At the r²SCAN level, SrCaAg(110) [C2/m] (12.1 Å thick film) shows an E_vac − EF of 2.5 eV.
At the r²SCAN level, neutral H in an interstitial position in YGa2Sb [P4/mmm] (32-atom host supercell) shows a largest displacement magnitude among host-lattice atoms of 0.316 Å.
According to BEEF-vdW, the (110) surface of Ti2RuAu [P4/mmm] (10.7 Å film) has a calculated band gap of 0.0 eV.
According to optB88-vdW, Zn2SnSiAs4(100) [I-42m] (14.2 Å thick film) has a conduction band minimum below the vacuum level of 4.9 eV.
According to r²SCAN, RuRh2Pd(11-20) [R-3m] (4.0 Å thick film) has an E_vac − EF of 4.4 eV.
According to SevenNet-0 (machine-learned potential), neutral O in an interstitial position in La2Ir4Sn3Sb [P-4m2] (30-atom simulation cell, with respect to the elemental phases) has an E_f of -1.2 eV.
According to GGA-PBEsol, Fe4Co3Ni9 [P-4m2] has a B0 of 228 GPa.
According to r²SCAN, an Al dopant on a Zn site in Pd9CuZn2 [P4/mmm] (1 of 8 replaced) has a lattice parameter a of 3.877 Å, a unit-cell edge length c of 11.48 Å, a mean distance between the dopant and its 12 nearest neighbours of 2.724 Å and a volume change per atom of -0.006 %.
According to GGA-PBEsol, a neutral C interstitial in Ca2Ni4ZnP3 [P-4m2] (30-atom cell) has a density of states within about 0.4 eV of the Fermi energy of 0.457 states/eV per atom.
According to GGA-PBEsol, RhNi4 [I4/m] has a density of states within about 0.2 eV of the Fermi energy of 1.402 states/eV per atom, a spin polarisation in the vicinity of the Fermi level of -51.17 %, a G_Hill of 109.4 GPa, an E_VRH of 284.3 GPa, a C11 of 356.4 GPa and a C12 of 161.1 GPa.
At the r²SCAN level, Lu5Sc3C6 [P1] shows a heat of formation of -0.6 eV/atom.
According to HSE, the (10-10) surface of Cd5ZnS2Se4 [P31m] (12.6 Å film) has a conduction band minimum below the vacuum level of 4.0 eV.
According to GAM, Ag2SnTe3 [Cmc21] has a calculated band gap of 0.2 eV. Experimentally, Ag2SnTe3 (phase not stated) has a band gap of 0.08 eV (electrical).
At the PBEsol+DMFT level, a Si dopant on an Al site in V6AlSn [Pm-3] (1 of 4 replaced) shows a largest paramagnetic-state d-shell local moment at long times of 0.445 μB and a maximum equal-time d-shell moment of 1.950 μB.
According to MACE-MPA-0 (machine-learned potential), NaErCl4(001) [P2/c] (6.8 Å thick film) has a γ_surf of 0.2 J m⁻².
At the r²SCAN level, AuAg8 [I4/mmm] shows a density of states within about 0.2 eV of the Fermi energy of 0.248 states/eV per atom.